Task: estimate the r2SCAN on PBEsol geometries result for antisite disorder in Os2Al3 (space group I4/mmm) (long-range order parameter 0.75, where 1 is ordered and 0 random, begun with parallel moments) (remark: some moments ended antiparallel, which may not be the lowest order; this functional tends to overestimate metals' moments).
Answer: magnetic moment magnitude averaged over atoms 0.02 Bohr magnetons and highest absolute value of the atom-resolved magnetic moments m_i 1.41 Bohr magnetons

Q: What does LDA on PBEsol geometries give for randomly placed Si atoms on Co sites in Co (space group P6_3/mmc) (3.1 defects per 100 lattice sites, initialized ferromagnetically)?
A: The magnetic moment magnitude averaged over atoms is 1.40 Bohr magnetons and the highest absolute value of the atom-resolved magnetic moments m_i is 1.53 Bohr magnetons.